Computed values

Formula & Symmetry & Case & Functional & Remark & Result \\
\hline
Pd2V & Immm, No. 71 & - & DFT-PBEsol & - & density of states within about 0.4 eV of the Fermi level 0.823 states/eV per atom; shear modulus (Hill average) 92.37 GPa; Young's modulus (Hill average) 243.5 GPa; Poisson's ratio (Hill average) 0.318; longitudinal speed of sound in a polycrystal 5.732 km/s; transverse speed of sound in a polycrystal 2.960 km/s \\
InTlNb6 & Pm-3, No. 200 & 1:1 superlattice & DFT (LDA) & - & density of states within about 0.4 eV of the Fermi level 1.360 states/eV per atom \\
Nb3Ta3Te2 & R32, No. 155 & 1:1 superlattice & DFT-PBEsol & - & density of states within about 0.4 eV of the Fermi level 0.520 states/eV per atom \\
Ni2ZrSiGe & I4mm, No. 107 & 3:3 superlattice & DFT-r2SCAN & - & density of states within about 0.4 eV of the Fermi level 0.595 states/eV per atom \\
PdAgAuSe & Amm2 & 1 + 1 superlattice & DFT-PBEsol & - & density of states within about 0.4 eV of the Fermi level 0.303 states/eV per atom \\
CdZnPd2Pt2Sc2 & P-4m2, No. 115 & 1:1 superlattice & vdW-DF-cx & - & density of states within about 0.4 eV of the Fermi level 0.440 states/eV per atom \\
Cu3Li & Pm-3m & - & DFT (LDA) & - & density of states within about 0.4 eV of the Fermi level 0.299 states/eV per atom \\
WC-type ZrTe & - & - & SCAN & - & density of states within about 0.4 eV of the Fermi level 0.227 states/eV per atom \\
InTlTi6N2 & P4/mmm, No. 123 & 1:1 superlattice & vdW-DF & - & density of states within about 0.4 eV of the Fermi level 1.077 states/eV per atom \\
RuAlTi & Pmmm, No. 47 & 1:1 superlattice & MS-PBEl & - & density of states within about 0.4 eV of the Fermi level 0.696 states/eV per atom \\
GaAlFe2Co4 & Pmmn, No. 59 & 2:2 superlattice & HISS & - & density of states within about 0.4 eV of the Fermi level 0.319 states/eV per atom; spin polarisation near the Fermi level -29.89 %; largest spin moment on one atom 3.268 μB \\
Co3Fe3Pd2Pt2 & Pmm2, No. 25 & 1:1 superlattice & OFR2 & - & density of states within about 0.4 eV of the Fermi level 0.905 states/eV per atom; spin polarisation near the Fermi level -53.70 %; largest spin moment on one atom 2.938 μB \\
GaAlAg2Pd4 & Pmmm, No. 47 & 2:2 superlattice & DFT-r2SCAN & - & density of states within about 0.4 eV of the Fermi level 0.282 states/eV per atom \\
FeMo2Mn2 & P4/m, No. 83 & 1:1 superlattice & DFT-PBEsol & - & density of states within about 0.4 eV of the Fermi level 1.074 states/eV per atom; spin polarisation near the Fermi level 27.84 %; largest spin moment on one atom 2.522 μB \\
TiS & P-6m2 & - & MS2 & - & density of states within about 0.4 eV of the Fermi level 0.257 states/eV per atom \\
AuCd-type PtNb & - & - & DFT-r2SCAN & - & density of states within about 0.4 eV of the Fermi level 0.786 states/eV per atom \\
W2TaHfSi2 & Fmm2, No. 42 & - & DFT-PBEsol & - & density of states within about 0.4 eV of the Fermi level 0.664 states/eV per atom \\
RuN2 & Pnnm, No. 58 & - & DFT-PBEsol & - & density of states within about 0.4 eV of the Fermi level 0.481 states/eV per atom; shear modulus (Hill average) 186.9 GPa; Young's modulus (Hill average) 472.2 GPa; Poisson's ratio (Hill average) 0.263; longitudinal speed of sound in a polycrystal 8.460 km/s; transverse speed of sound in a polycrystal 4.795 km/s \\
Po3P2 & R-3m, No. 166 & - & DFT (LDA) & doubtful & density of states within about 0.4 eV of the Fermi level 0.314 states/eV per atom \\
Ba2NiPtRu2Ge4 & P-4m2 & 1 + 1 superlattice & TM & - & density of states within about 0.4 eV of the Fermi level 0.409 states/eV per atom \\
Ni2Co2PtHf & P-4m2, No. 115 & 4:4 superlattice & DFT-PBEsol & - & density of states within about 0.4 eV of the Fermi level 1.218 states/eV per atom; spin polarisation near the Fermi level -41.54 %; largest spin moment on one atom 1.411 μB \\
NbAg & Cmme & - & DFT (LDA) & - & density of states within about 0.4 eV of the Fermi level 0.676 states/eV per atom \\
Ti6TeS & Amm2, No. 38 & 1:1 superlattice & DFT-PBEsol & - & density of states within about 0.4 eV of the Fermi level 0.914 states/eV per atom \\
Pd2YSiP & I4mm, No. 107 & - & DFT-r2SCAN & - & density of states within about 0.4 eV of the Fermi level 0.356 states/eV per atom \\